First-principles data

MgAg intermetallic (R-3m)
functional: DFT (PBEsol)
average DOS within approximately ±0.4 eV of the Fermi level: 0.296 states/eV per atom

lithium niobium oxide Li2NbO2 (P-3m1)
functional: DFT (PBE)
average DOS within approximately ±0.4 eV of the Fermi level: 0.194 states/eV per atom

tin silicide Sn2Si (Imma)
functional: MS2
average DOS within approximately ±0.4 eV of the Fermi level: 0.089 states/eV per atom

alpha-nickel(II) sulfide
functional: DFT (PBEsol)
average DOS within approximately ±0.4 eV of the Fermi level: 0.703 states/eV per atom

α-WB (I41/amd), Ta substituting for W, 5% Ta
functional: DFT-LDA
average DOS within approximately ±0.4 eV of the Fermi level: 0.302 states/eV per atom

Sn2Si4C3Ge3 (P3m1), neutral Si vacancy (site 2 of 4), 36-atom cell
functional: SCAN
average DOS within approximately ±0.4 eV of the Fermi level: 0.166 states/eV per atom

δ-titanium nitride
functional: optB86b-vdW
average DOS within approximately ±0.4 eV of the Fermi level: 0.402 states/eV per atom

tungsten molybdenum telluride WMoTe4, freestanding sheet
functional: DFT (PBE)
average DOS within approximately ±0.4 eV of the Fermi level: 0.251 states/eV per atom